Te [Pm-3m] was studied in PBEsol (remark: doubtful: it includes the strain energy of another functional's geometry), where its relative energy E_rel (reference: P3121 structure) equals 20.33 meV/atom.

TiO2 [P6222] was studied in Buckingham (force field), where its relative energy E_rel (reference: P3121 structure) equals 0.00 meV/atom.

fluorite-type silica was studied in PET-OMAD-S (machine-learned potential), where its relative energy E_rel (reference: P3121 structure) equals 1126 meV/atom.